reaction PH* → H* + P* on Al/Cu-terminated η2-CuAl(001) (axes b < c < a) / RPBE//rev-vdW-DF2 (remark: not checked against measurements) / reaction energy with each species adsorbed separately -0.44 eV
HfZrO4 in P-1, Ce on Hf's site, an ordered alloy / r2SCAN with HSE06 band edges (remark: not checked against measurements) / E_ZPL (hole capture, initial charge -1) 3.74 eV / E_rel (h⁺ capture at q = -1) 0.90 eV / ⟨ħω⟩ (h⁺ capture, initial q = -1) 77 meV / lower bound to the Huang-Rhys S factor for hole capture at a centre in charge state -1 11.6 / classical nonradiative hole-trapping barrier (defect charge -1 before capture) 2.27 eV / PL band width W(300 K) for hole capture by the -1 state 0.65 eV
tungsten cluster (n = 3) on a bare GaAs(110) substrate, lowest-energy motif found, surface reactions not excluded / r2SCAN+rVV10 (remark: this method missed its lab check; may include a change of the surface itself; an atom lies within the surface; it reacts with the surface, and a lower structure may well be missing) / energy per atom to break the cluster up completely into isolated adatoms on the surface 0.90 eV
single Sc-for-Co substitution 0.9 Å under the mixed Co–Si termination of CoSi(100), Sc displaced from the lattice site after relaxation / r2SCAN+rVV10 on rescaled rev-vdW-DF2 geometries (remark: the same calculation in rev-vdW-DF2 missed its lab check on pure metals; the slab may have a lower magnetic state) / seg. energy (ref. like site at depth 4.3 Å, negative favors this site) -2.81 eV